Computed values

According to HSE, a Ca-for-Zr substitution complexed with a Ta-for-Zr substitution in monoclinic O₂Zr in P2₁/c (charge -2, spin 1/2, about C1 symmetry, nucleus: Zr with 7 O at 2.06 to 2.27 Å, 3.43 Å from the atom with the most spin) (remark: not checked against measurements) has a CQ(⁹¹Zr) of -23.6 MHz and an asymmetry parameter η of 0.11.

At the DD-PBE0 on HSE06 geometries level, a La-for-Zr substitution complexed with a Ti-for-Hf substitution in HfZrO₄ (hafnium zirconium oxide) in Pc (polar orthorhombic phase, Hf and Zr in alternate (001) planes, charge -2, spin 1/2, about C1 symmetry, nucleus: Zr with 7 O at 2.05 to 2.26 Å, 3.47 Å from the atom with the most spin) (remark: not checked against measurements) shows a CQ(⁹¹Zr) of 30.3 MHz.